First-principles data

[DFT-r2SCAN] c-In2O3, Ti_In-Ga_In: transition level above valence band (+2/+1) = -0.26 eV
[DD-RSH-CAM] Hf2N2S in Immm, interstitial H: transition level above valence band (+1/-1) = 2.39 eV, transition level below conduction band (+1/-1) = 1.13 eV